HfO2 at Δμ(O) = −3 eV with an atom missing from a fourfold-coordinated site adjacent to strontium
functional: r²SCAN (Freysoldt)
remark: Fermi level 2 eV below the conduction edge
formation energy E_f: 3.61 eV